Calculated properties

Calculations on Mg2MnWO6 in P21/c (spins ferromagnetic) with HSE06 yield a calculated band-gap energy of 1.98 eV. With PBEsol+U, we obtain for TlSbF6 in R-3 (on the lattice of TlUF6) a calculated band-gap energy of 4.33 eV. Calculations on ordered AlBr1.5I1.5 in P-6 (P = 3 GPa) with HSE06+D3(BJ) yield a calculated band-gap energy of 3.30 eV. With optB86b-vdW, we obtain for C17H10N5O8S4 in P-1 a calculated band-gap energy of 0.76 eV. Calculations on Sn2C3 in Imma with HSE06+D3(BJ) (remark: doubtful: it relaxed to a cell whose proportions differ from the given one's by over 8%) yield a calculated band-gap energy of 0.00 eV. With HSE12s, we obtain for CS2 (carbon disulfide) in Cmce a calculated band-gap energy of 4.22 eV. With mBEEF, we obtain for Ge2TiSe2Te2 in C2/m (remark: doubtful: the cell's symmetry or starting geometry may have kept it from a lower structure) a calculated band-gap energy of 0.00 eV. With DD-PBE0, we obtain for C6H8N10O10 in P-1 a calculated band-gap energy of 5.04 eV. Calculations on Mg3P2O8 in Cmce (+2% biaxial strain parallel to (001), zero out-of-plane strain) with HSE06 yield a calculated band-gap energy of 6.77 eV. Calculations on Al6Si5 in R-3c (under uniaxial strain of +2% in the [0001] direction) with r2SCAN yield a calculated band-gap energy of 0.63 eV. With HISS, we obtain for C13H9NSe in P212121 (at 1 GPa) a calculated band-gap energy of 3.37 eV. With r2SCAN, we obtain for YbRbSe2 in R-3m ((0001)-plane biaxial strain: +1%) (remark: doubtful: two programs disagree under PBEsol; 4f levels left out) a calculated band-gap energy of 2.47 eV. With optB86b-vdW, we obtain for SnHfMoS6 in P3m1 (at 4 GPa) a calculated band-gap energy of 0.00 eV. With HSE06, we obtain for KBiN2 in Fd-3m a calculated band-gap energy of 0.00 eV. With WC, we obtain for Zn2HgSnS4 in I-42m a calculated band-gap energy of 1.15 eV. Calculations on 3R-WS2 in R3m with HSE06 yield a calculated band-gap energy of 1.63 eV. Experiment gives it an optical gap of 2.07 eV (3R).